Calculated properties

tetragonal (P42/nmc) HfO2 with Si on 3.12% of the cation sites, stress-free, one quasi-random Hf31SiO64 cell
functional: PBEsol
remark: the same calculation in r2SCAN+rVV10 missed its lab check
energy referenced to the polar Pca21 structure: 30.4 meV per formula unit

gaseous MoOCl(NEt2)⁻, doublet, anion of: chloro(diethylamido)oxomolybdenum
functional: ωB97X-D3(BJ)
zero point energy (ZPE): 3.868 eV

TaFCl4⁻(g) → TaFCl3(g) + Cl⁻(g)
functional: ωB97M-V//ωB97X-D3(BJ)
remark: not checked against measurements
ΔE_diss(0 K): 2.80 eV

c-BN, nitrogen-site chlorine, q = +1, 1 unpaired spin, defect density 1e20 cm⁻³, RTA at 300 K without phonon-carrier scattering
functional: HSE06 (partly with r²SCAN force constants) + T-matrix and Boltzmann transport
remark: the same calculation in r2SCAN missed its lab check on dopants that give free carriers; the defect's scattering is probably a little low; leaves out scattering by the defect's spin or reorientation
upper cutoff frequency for 50% of the cumulative phonon thermal conductivity: 6.3 THz
cutoff phonon mean free path for 50% accumulation of κ_lat: 620 nm

gas-phase dissociation TaCl(NMe2)⁻ → Ta(NMe2)⁻ + Cl
functional: ωB97M-V//ωB97X-D3(BJ)
remark: not checked against measurements; a ground state's spin is unsure
ΔE_diss(0 K): 5.61 eV

third transition state in the aqueous cleavage of the In-O bond of In(OH)2(H2O)-OSn(OH)3 (a cluster model of an oxide of In, Ga, Zn or Sn, such as IGZO or ITO) by HF2⁻, 3 further explicit waters, etchant at 1 mol/L, a path on which the metal first binds the new group; at this point: In-O breaks
functional: B3LYP-D4/C-PCM
distance between the central In and the leaving O: 3.158 Å
imag. freq. (abs. value): 84 cm-1

MgO (Fm-3m), Co on Mg's site, neutral, 3 unpaired electrons, 1e20 defects/cm³
functional: r²SCAN + T-matrix and Boltzmann transport
remark: this method missed its lab check; leaves out scattering by the defect's spin or reorientation
average mass-only phonon-defect scattering rate at 2 THz: 0.22 ns⁻¹
average mass-only phonon-defect scattering rate at 3 THz: 1.5 ns⁻¹
average mass-only phonon-defect scattering rate at 4 THz: 8.0 ns⁻¹
average mass-only phonon-defect scattering rate at 6 THz: 150 ns⁻¹
average mass-only phonon-defect scattering rate at 8 THz: 41 ns⁻¹
average mass-only phonon-defect scattering rate at 12 THz: 18 ns⁻¹

Si substituting for Rh at the coincidence interface of RhAl(110) with O-terminated α-quartz SiO2(0001), one solute atom per 1.25 nm², matched at 10:6 surface cells, rotated by 0°, SiO2 strained by 0.9% and -1.1%
functional: RPBE
remark: not checked against measurements; an idealized interface, with no sites tried inside the SiO2; the partner has distorted
ΔE_seg for the lowest-energy segregation site, bulk RhAl substitutional reference (negative = attractive): -5.74 eV

AlN(0001) with H2O on one quarter of the topmost Al atoms and OH on all the others, band of the Al-O stretch of OH2 bonded to Al (mixed with the motion of the slab's own bonds; 2 modes per cell), cell area 1.0 nm²
functional: r²SCAN+rVV10
remark: the slab has an unscreened polarization field
mean bond length ⟨r⟩ of the stretching bonds: 1.845 Å

reaction Pt(CH3)2(cod)* → Pt(cyclo[CH2CH2CHCHCH2CHCHCH])(CH3)2* + H* on Si-terminated PtSi(011) (axes b < a < c), cod: 1,5-cyclooctadiene
functional: harmonic transition-state theory on RPBE//rev-vdW-DF2
remark: it probably has a faster way to split
log10 k_fwd (s⁻¹) at 200 °C: 0.7
log10 k_fwd (s⁻¹) at 300 °C: 2.8
log10 k_fwd (s⁻¹) at 400 °C: 4.4
log10 of the reverse rate constant in s⁻¹ at 300 °C, per site at unit coverages: -2.8
log10 of the reactive sticking probability at 300 °C: -14.2

C (Fd-3m), Tl on C's site at the intrinsic stacking fault on (111), charge -1
functional: r²SCAN
remark: not checked against measurements
E_seg at the site nearest the fault plane, negative for binding: -1.138 eV

polar orthorhombic (Pca21) Hf0.5Zr0.5O2 with Al on 6.25% of the cation sites, compensating vacancies on 1.56% of the O sites and uncompensated vacancies on 1.56% of the O sites, stress-free, one quasi-random Hf15Zr15Al2O62 cell
functional: r²SCAN+rVV10
average QTAIM atomic charge of Al: 2.59 e
average QTAIM atomic charge of Hf: 2.69 e
average QTAIM atomic charge of Zr: 2.64 e
average QTAIM atomic charge of O: -1.37 e